Task: estimate the r²SCAN+rVV10//rev-vdW-DF2 result for H2 adsorbed on Si-terminated tetragonal MoSi2(112) precovered with 16.9 F per nm² (1.24 nm² cell) (remark: the same calculation in rev-vdW-DF2 missed its lab check on clean surfaces; the surface itself rearranges; may include a further rebuilding of the surface).
Answer: adsorbate binding energy (negative = attractive) -0.08 eV and ΔE_ads relative to the clean surface (positive = weaker adsorption) -0.02 eV

Q: What does hybrid DFT (HSE06) give for a vacancy of O next to a vacancy of O in hexagonal La2O3 [P-3m1] (charge +1, spin 1/2, on the O site with 6 La at a mean 2.73 Å and the O site with 4 La at a mean 2.39 Å, about Cs symmetry, nucleus: O with 6 La at 2.55 to 2.80 Å, 6.18 Å from the atom with the most spin, mean of 2 alike)?
A: The smallest-magnitude principal value of the ¹⁷O hyperfine tensor is -4.07 MHz, the intermediate-magnitude principal value of the ¹⁷O hyperfine tensor is -4.14 MHz, the principal component of A(¹⁷O) with the largest absolute value is -6.22 MHz and the core contribution to the ¹⁷O Fermi contact term is 0.44 MHz.

Task: estimate the RPBE on r²SCAN+rVV10 geometries result for Sn adatom on free-standing 1H-WS2 monolayer with a W monovacancy (remark: not checked against measurements; a trap on the path costs more to leave; leaving the opening costs more).
Answer: through-sheet diffusion barrier from where the atom lands 1.18 eV

Task: estimate the HSE06 ΔSCF on r²SCAN+rVV10 geometries result for a C atom (bonded to H and 2 O, and to N of the surface) of intact adsorbed HCOOH on bare AlN(10-10) (coverage 1.08 per nm²) (remark: not checked against measurements; at best metastable, as a reacted form is lower).
Answer: ΔEb(C 1s) relative to the C site with bonds to H and 2 O in an isolated HCOOH molecule -3.24 eV

Q: What does ωB97X-D3(BJ) give for gaseous AsMe2(iPr) (name: isopropyldimethylarsine)?
A: The Hirshfeld charge of the arsenic atom is 0.15 e, the net Hirshfeld charge of each methyl (CH3) ligand is -0.06 e and the net charge on the isopropyl ligand from Hirshfeld population analysis is -0.05 e.

Q: What does r²SCAN ΔSCF on r²SCAN+rVV10 geometries give for a surface Zn atom (bonded to 3 O, and to Cl of the adsorbate; 1.7 Å below the adsorbate-free surface's top heavy atom) beside intact adsorbed GaCl3 on pristine am-InGaZnO4 surface (coverage 0.86 per nm²) (remark: its lab check passed, but had no case like this; one small patch, and a learned potential made the glass; partly dissociated, with a bond stretched by over 18%)?
A: The Zn 2p3/2 chemical shift referenced to the substrate's own Zn 2p3/2 line is 0.41 eV, the Zn 2p3/2 CLS in the initial-state approximation, relative to the substrate peak is 0.39 eV and the relaxation contribution to the Zn 2p3/2 chemical shift with respect to the substrate peak is 0.02 eV.

Task: estimate the r²SCAN+rVV10 result for Ca-doped monoclinic HfO2 (P21/c) with Ca on 3.12% of cation sites and charge-compensating vacancies on 1.56% of O sites (clamped to the polar phase's (001) plane at -2% biaxial strain, in its own lowest orientation, one quasi-random Hf31CaO63 cell) (remark: not checked against measurements).
Answer: ΔE relative to the polar Pca2_1 film -26.9 meV per formula unit

Task: estimate the RPBE//r²SCAN+rVV10 result for the reaction OMe* → O* + CH3* (ligand's decomposition on a metal; following MeOH → OMe* + H) on bare Rh(111) surface (0.99 nm² cell) (remark: its electronic state is in doubt; r2SCAN+rVV10's magnetism here may be an artefact).
Answer: forward reaction barrier, Ea,fwd 1.44 eV and Ea,rev 1.34 eV

Task: estimate the scalar-relativistic r²SCAN result for a single gas-phase pair of neutral Sr and Pt atoms (lowest electronic state found, the interaction energy over the bare nuclei's repulsion) (remark: not checked against measurements).
Answer: screening function at r = 0.8 Å 0.0120, screening function at r = 0.9 Å 0.00818 and screening function at r = 1 Å 0.00555

Task: estimate the B2GP-PLYP-D3(BJ)//ωB97X-D3(BJ) result for the gas-phase dissociative electron attachment e⁻ + GeCl2(OEt) → GeCl2⁻ + OEt (remark: not checked against measurements; a structure keeps a stray imaginary mode).
Answer: thermodynamic threshold (T = 0 K) 0.34 eV

Task: estimate the r²SCAN+rVV10 result for the reaction MoO2Cl2 → MoO2Cl* + Cl* at a full inhibitor layer of acetylacetone (enol) (bound by Hacac → C5H7O2* + ½ H2; 2.5 per nm²) on bare Ru(0001) surface (1.57 nm² cell) (remark: not checked against measurements; other bonds change too).
Answer: ΔEr for forming the adsorbed products from the non-interacting reactants -0.83 eV

Task: estimate the rev-vdW-DF2//r²SCAN+rVV10 result for the reaction [S]* + Mo(NMe2)4 → NMe2* + [S]Mo(NMe2)3* (Mo(NMe2)4 = tetrakis(dimethylamido)molybdenum) at a full inhibitor layer of butanethiol (bound by BuSH → C4H9* + S* + ½ H2; 2.7 per nm²), less one molecule per cell, on bare W(110) (1.48 nm² cell) (remark: not checked against measurements; from a constrained structure, not a true saddle; the top may be a constrained point on the way into the layer).
Answer: apparent activation energy relative to the separated reactants -0.01 eV

Task: estimate the rev-vdW-DF2 result for *AlH(CH3) → *AlH + *CH3 on the Al-terminated (110) facet of Al3Ti (remark: this method puts whole depositions too far uphill).
Answer: energy of reaction with all species adsorbed separately 0.53 eV

Task: estimate the RPBE ΔSCF on r²SCAN+rVV10 geometries result for a surface Co atom (bonded to 9 Co, and to 2 C and Mo of the adsorbate; 0.2 Å above the adsorbate-free surface's top heavy atom) beside intact adsorbed Mo(CO)6 on pristine Co(0001) (coverage 1.19 per nm²) (remark: its lab check passed, but had no case like this; at best metastable, as a reacted form is lower; about the mean of a spin-split line).
Answer: Co 2p3/2 chemical shift referenced to the substrate's own Co 2p3/2 line -0.08 eV

Q: What does HSE06 ΔSCF on r²SCAN+rVV10 geometries give for a C atom (in a molecule with no bond to the surface; bonded to 3 H and C; 2.9 Å above the adsorbate-free surface's top heavy atom) of intact adsorbed (3-aminopropyl)triethoxysilane on a-SiO2 with OH coverage of 4.1 nm⁻² (coverage 0.69 per nm²) (remark: its lab check passed, but had no case like this; one small patch, and a learned potential made the glass; the surface is metastable, as it has a lower form)?
A: The C 1s binding energy (referenced to the vacuum level of the adsorbate-free surface, calibrated to one measured line) is 291.21 eV.

Q: What does DFT (LDA) give for anatase TiO2 with 2 Ga for Ti and 1 O vacancy in 16 formula units (lowest arrangement found, stress-free, space group P2/m, the ideal anatase cell's axes a ≤ b, single domain at 0 K and fixed strain) (remark: the same calculation in r2SCAN+rVV10 missed its lab check; its symmetry isn't settled)?
A: The average static dielectric constant is 34.4, the static κ along the a axis is 35.9, the zero-frequency dielectric constant for E ∥ b is 45.0 and the static dielectric tensor component εcc is 22.4.